Calculated properties

| formula | symmetry | system | theory | remark | result |
|---|---|---|---|---|---|
| triclinic Au2GeBi2(100) surface | P-1 | 7.9-Å-thick slab | HSE12s | - | work function 4.20 eV |
| trigonal KRbGeF6 | P3m1 | - | PBEsol | - | bulk modulus 26 GPa |
| tetragonal vanadium ruthenium silicide VRu2Si | P4/mmm | substitutional Mo impurity at the vanadium site (Mo_V), substitution level 1/8 | r²SCAN+rVV10 | - | net spin moment of the cell 7.984 μB; largest spin moment on one atom 1.275 μB |
| orthorhombic strontium hafnium titanium oxide Sr4HfTiO8 | Cmmm | - | WC | doubtful | electron effective mass 0.62 electron masses |
| hexagonal Fe-Co compound Fe2Co3 | P-6m2 | substitutional Ir impurity at the Co site (Ir_Co) (site 4 of 4), 16.7% Ir doping | PBEsol | - | density of states within about 0.4 eV of the Fermi level 1.466 states/eV per atom; spin polarisation near the Fermi level -20.77 %; net spin moment of the cell 17.82 μB; largest spin moment on one atom 2.505 μB |
| orthorhombic Al3Ga3As2Sb4 | Pmm2 | neutral antisite Ga on the Sb sublattice (Ga_Sb) (site 1 of 3), simulation box of 24 atoms | HSE06 | - | calculated gap between filled and empty levels 0.000 eV |
| tetragonal BiCu2LaO2Se2 | P4mm | - | r²SCAN+SOC | - | calculated widest gap near the Fermi level 0.229 eV; calculated gap between filled and empty levels 0.229 eV |
| monoclinic tantalum niobium nitride Ta6NbN7 | Pm | substitutional Hf impurity at the Ta site (Hf_Ta) (site 2 of 3), substitution level 1/12 | HSE06 | - | density of states within about 0.4 eV of the Fermi level 0.192 states/eV per atom |
| In2Si2Te5S | - | sheet | vdW-DF3-opt2 | doubtful | ionization energy 5.51 eV |
| tetragonal Ir-Co-Al compound Ir4CoAl5 | P4/mmm | - | PBEsol+DMFT | - | largest lasting moment of a d shell in the paramagnet 0.275 μB; largest instantaneous moment of a d shell 1.349 μB; mass enhancement of the quasiparticles 1.342 |
| tetragonal cadmium indium aluminum selenide CdInAlSe4 | I-4 | substitutional Cl impurity at the Se site (Cl_Se), substitution level 1/20 | r2SCAN | - | substitution energy 0.36 eV |
| V-Fe-Pt compound VFe2Pt3 | - | (110)-oriented film, film thickness ca. 8 Å, Miller indices {110} in the underlying tetragonal lattice, Os substitution at the outermost Fe positions | r2SCAN | doubtful | density of states within about 0.2 eV of the Fermi level 0.778 states/eV per atom; spin polarisation near the Fermi level -0.72 %; largest spin moment on one atom 3.273 μB |
| rhombohedral Sn2Pb2S3Se(10-10) surface | R-3m | 4.8-Å-thick slab | LDA | - | calculated band gap 0.19 eV |
| B20 AlPt | P213 | substitutional Si impurity at the Pt site (Si_Pt), 6.25% Si doping | r2SCAN | - | lattice constant a 4.892 Å; mean distance from the doped site to its 7 nearest neighbours 2.714 Å; change in volume per atom 0.812 % |
| monoclinic Al3AsSb2 | Pm | substitutional Zn impurity at the Al site (Zn_Al) (site 4 of 6), substitution level 1/12 | HSE06 | - | calculated widest gap near the Fermi level 1.258 eV; calculated gap between filled and empty levels 0.000 eV |
| L21 AlMn2Ti(110) surface | - | 6.2-Å-thick slab | r2SCAN | doubtful | calculated band gap 0.00 eV |